At the EAM (force field) level, tetragonal CuNiZr4 [I422] shows a cell volume per atom of 17.9 Å3/atom.

According to HSE, Pt substituting for Ti (site 1 of 2) in D024 TiPd3 [P63/mmc] (1 in 12) (remark: doubtful) has a ΔE_sub of 2.76 eV.

According to r²SCAN, the (010) surface of MnOF2 [P21/c] (7.4 Å film) has a calculated electronic band gap of 0.42 eV.

According to HSEsol, cadmium replacing magnesium (Cd(Mg)) in tetragonal Mg2MoPd9 [P4/mmm] (1/8 substitution) has a near-Fermi-level density of states (DOS, window half-width ≈ 0.4 eV) of 0.450 states/eV per atom.

At the r2SCAN+SOC level, a neutral Ca-on-Pd antisite (site 1 of 3) in Ca2Pd4Ga3Sb [P-4m2] (30-atom cell, from the pure elements) shows an energy of formation of 1.95 eV.

At the r2SCAN+D3(BJ) level, gallium replacing boron (Ga(B)) (6-fold site) in hexagonal B3Ru2 [P6_3/mmc] (1/24 substitution) shows a near-Fermi-level density of states (DOS, window half-width ≈ 0.4 eV) of 0.222 states/eV per atom.

According to SCAN+rVV10, neutral tin on the palladium site (Sn(Pd)) (next to 1 In, 4 Mn and 3 Sn) in rhombohedral InMn2Pd4Sn [R-3m] (32 atoms per supercell) has a near-Fermi-level density of states (DOS, window half-width ≈ 0.4 eV) of 0.373 states/eV per atom, a spin polarization near the Fermi level of -20.65 %, a total spin moment ms of the cell of 34.37 Bohr magnetons and a maximum local spin moment of 4.132 Bohr magnetons.

At the SCAN level, post-titanite CaGe2O5 (remark: doubtful: it includes the strain energy of another functional's geometry) shows a heat of formation of -2.33 eV atom⁻¹.

According to GGA-PBEsol, tantalum replacing strontium (Ta(Sr)) in cubic perovskite strontium metagermanate (1/8 substitution) has a near-Fermi-level density of states (DOS, window half-width ≈ 0.4 eV) of 0.056 states/eV per atom.

According to r²SCAN, monoclinic Ni5OS7 [Cm] (remark: doubtful: the cell and its end members may not have kept one structure) has a mixing enthalpy with respect to C2/m Ni5O8 and C2/m Ni5S8 of 53.62 meV/atom.

According to GGA-PBEsol, cadmium replacing tin (Cd(Sn)) in tetragonal BiPd9Sn2 [P4/mmm] (doped with 12.5% cadmium) has a near-Fermi-level density of states (DOS, window half-width ≈ 0.4 eV) of 0.315 states/eV per atom.

At the MACE-MPA-0 (machine-learned potential) level, Mg6Tl3InGa6 [C2] shows a cell volume per atom of 22.2 Å3/atom.

At the vdW-DF3-opt2 level, tetragonal CdGaZn [P4/nmm] shows a cell volume per atom of 18.8 Å3/atom.

At the r²SCAN level, Ba4SnGe3O12 [P1] shows a conduction-band effective mass of 0.54 m0.

At the r²SCAN level, a (110)-oriented MnP-type tungsten monophosphide surface (film thickness 4.2 Å) shows a surface energy σ of 2.13 J/m^2.

According to MACE-MPA-0 (machine-learned potential), trigonal BaO6Ru2 [P-31m] has an elastic tensor component C44 of 22.51 GPa and a Poisson's ratio from the Hill-averaged bulk and shear moduli of 0.351.

At the sX-LDA level, YRuP [P-62m] shows a near-Fermi-level density of states (DOS, window half-width ≈ 0.4 eV) of 0.217 states/eV per atom.

At the MACE-MPA-0 (machine-learned potential) level, a (10-10)-oriented hexagonal Mn5Ni surface [P-62m] (film thickness 7.4 Å) shows a surface energy σ of 2.40 J/m^2.

At the HSEsol level, a (10-10)-oriented hexagonal BiCY3 surface [P6_3/mmc] (film thickness 17.5 Å) (remark: doubtful: it includes the strain energy of another functional's geometry) shows a surface energy σ of 0.58 J/m^2.

At the r2SCAN+D3(BJ)-ATM level, ilmenite lithium metaniobate shows a calculated largest energy gap near the Fermi level of 4.537 eV and a calculated E_gap (HOMO-LUMO) of 4.537 eV. As measured, LiNbO3 (R3c) has an optical gap of 3.78 eV (single crystal, indirect, non-reduced crystal, optical absorption).

At the r²SCAN level, Sb substituting for In in zinc-blende InAs [F-43m] (1 in 16) shows a cell parameter a of 6.143 Å, an average distance from the dopant site to its 4 nearest neighbors of 2.784 Å and a volumetric strain based on volume per atom of 1.774 %.

According to BEEF-vdW, tetragonal PdRhTi4 [P4/mmm] has a calculated electronic band gap of 0.00 eV.

According to DFT-LDA, a (101)-oriented tetragonal CuOSSc surface [P4/nmm] (film thickness 6.6 Å) has an electron affinity (EA) of 3.50 eV.

According to HSE, cubic BaY2O4 (barium yttrium oxide) [Fd-3m] has a Voigt–Reuss–Hill shear modulus of 36.98 GPa, a Hill-averaged Young's modulus of 99.98 GPa, an elastic tensor component C11 of 142.7 GPa, an elastic tensor component C12 of 97.41 GPa, an elastic tensor component C44 of 51.35 GPa and a Poisson's ratio from the Hill-averaged bulk and shear moduli of 0.352. In experiments on BaY2O4 (orthorhombic, Pnma), the Young's modulus is 108 GPa.

According to SG4, a (100)-oriented tetragonal Au2SnSrZn surface [I-4m2] (film thickness 6.6 Å) has a work function φ of 3.71 eV.

According to MS0, tetragonal Ag2SnY2 [P4/mbm] (remark: doubtful: it includes the strain energy of another functional's geometry) has a heat of formation of -0.58 eV atom⁻¹.

According to r²SCAN, a neutral ruthenium-site vacancy (V(Ru)) (site 3 of 3) in tetragonal CrRu5Si4 [P4/mmm] (supercell size: 40 atoms, reference: pure elements) (remark: not the ground state) has an energy of formation of 2.50 eV.

According to r²SCAN, a (11-20)-oriented rhombohedral C4Nb2TaW surface [R3m] (film thickness 6.3 Å) has a work function φ of 4.11 eV.

According to r2SCAN+SOC, a (100)-oriented tetragonal La2PdRh2 surface [P4/mbm] (film thickness 11.0 Å) (remark: doubtful: it includes the strain energy of another functional's geometry) has a surface energy σ of 1.08 J/m^2.

According to WC, Pd substituting for Sn in A15 V3Sn [Pm-3n] (1 in 8) has a near-Fermi-level density of states (DOS, window half-width ≈ 0.4 eV) of 1.333 states/eV per atom.

According to DFT-LDA, a (10-11) slab of rhombohedral MgHfO3 (magnesium hafnate) [R-3] (film thickness 17.5 Å) has a valence band maximum below the vacuum level of 6.60 eV.

At the GGA-PBEsol level, a neutral zinc-site vacancy (V(Zn)) (6-fold site) in rhombohedral MgO6WZn2 [R3] (40 atoms per supercell) (remark: doubtful) shows a calculated largest energy gap near the Fermi level of 2.746 eV.